Simulation summary

RPBE predicts that P on the Al site at the coincidence interface between RhAl(110) and O-terminated α-quartz SiO2(0001) (one solute atom per 1.25 nm², matched at 10:6 surface cells, rotated by 0°, SiO2 strained by 0.9% and -1.1%) (remark: not checked against measurements; an idealized interface, with no sites tried inside the SiO2; the partner has distorted) has a solute binding energy at the most stable site relative to a substitutional site in bulk RhAl, negative if bound of -1.55 eV.
r2SCAN predicts that aluminum atom replacing rhodium at the Σ3 [1-10](111) symmetric tilt grain boundary in RhAl of CsCl type (one antisite atom per 0.61 nm²) (remark: not checked against measurements; the antisite atom relaxes over 1 Å off that site) has a solute binding energy at the most stable site relative to a substitutional site in bulk RhAl, negative if bound of -1.80 eV.